DFT results

At the ωB97M-V//ωB97X-D3(BJ) level, the product complex of the gas-phase ligand exchange Ir(acac)(cod) + AlH3 → IrH(cod) + AlH2(acac) (singlet; acac: acetylacetonate, cod: 1,5-cyclooctadiene) (remark: not checked against measurements) shows a H − H(separated reactants) at 298 K of -294.4 kJ/mol.
At the RPBE on rescaled r2SCAN geometries level, Cl trapped at a vacancy in Ru in P63/mmc (vacancies in equilibrium, under 1 bar each of HCl and H2, if no compound forms) (remark: not checked against measurements) shows a common logarithm of the equilibrium Cl-to-host atom ratio in solid solution at 100 °C of -68.8, a common logarithm of the equilibrium Cl-to-host atom ratio in solid solution at 400 °C of -40.2 and a common logarithm of the equilibrium Cl-to-host atom ratio in solid solution at 800 °C of -26.8.